At the DD-PBE0 on HSE06 geometries level, a Re atom occupying a Ga lattice site (Re_Ga) in beta-Ga2O3 (space group C2/m, no. 12) (charge +2, spin 1, on the Ga site with 6 O at a mean 2.00 Å, about C1 symmetry, nucleus: Ga with 6 O at 1.90 to 2.12 Å, 3.13 Å from the atom with the most spin) shows a ⁶⁹Ga quadrupolar coupling constant C_Q of 17.6 MHz and a site spin magnetisation (Voronoi-cell integration) of 0.012 electrons.

According to r2SCAN on HSE06 geometries, Al on Ga's site next to Mn on Ga's site in wurtzite GaN (space group P63mc) (charge +1, spin 3/2, about C1 symmetry, nucleus: Ga with 4 N at 1.93 to 1.95 Å, 3.24 Å from the atom with the most spin) has a ⁶⁹Ga quadrupolar coupling constant C_Q of 7.65 MHz and a site spin magnetisation (Voronoi-cell integration) of 0.015 electrons.